First-principles data

Within DFT (r2SCAN), cubic BAs is found to have a r2SCAN high-frequency relative permittivity of 9.32.
Sn$_{3}$Pt$_{7}$Se$_{12}$ (#156) was studied in HSE06 with spin-orbit coupling, where its HSE06+SOC band gap equals 1.10 eV, its valence-band-edge spin splitting calculated with HSE06 equals 79 meV, its conduction-band-edge spin splitting calculated with HSE06 equals 32 meV, its valley splitting energy at the top of the valence band with the HSE06 hybrid functional equals 79 meV and its E$_{g}$^dir − E$_{g}$ (HSE06+SOC) equals 0.16 eV.